Simulation summary

Crystal	Space group	Case	Method	Result
rhombohedral MgAl2TiO6	R3	H substitutional on O (HO) (site 1 of 2), 1 in 24	PBEsol	substitutional energy 5.48 eV
tetragonal silver tantalate	-	(1 0 0)-oriented surface, 8.3 Å film	HSE06	calculated bandgap energy 3.56 eV
Ti3ZnN	P63/mmc	(10-10) surface, 4.9 Å film	LDA	electronic density of states near the Fermi level (within about 0.2 eV) 1.375 states/eV per atom
AlBNP	R3m	Zn substituting for Al, 1 in 13	PET-MAD-S 1.6+D3(BJ) (machine-learned potential)	substitutional energy 1.58 eV
Y2GeO5	C2/c	-	r2SCAN+rVV10	formation enthalpy -3.23 eV per atom
monoclinic AuTlBr4	C2/m	-	SG4	electron effective mass m* 0.65 m_0
tetragonal Hf3Zn2	P4/mmm	(1 0 1)-oriented surface, 12.7 Å film	HSE06	calculated bandgap energy 0.00 eV
tetragonal Fe6Co2Pd3Ni	P4mm	Cr substitutional on Fe (CrFe) (site 3 of 6), 8.33% Cr	r2SCAN	electronic density of states near the Fermi level (within about 0.4 eV) 0.657 states/eV per atom; electron spin polarization in an energy window around EF -38.27 %; net μ_spin per cell 45.35 μ_B; maximum spin magnetic moment on a single atom 3.164 μ_B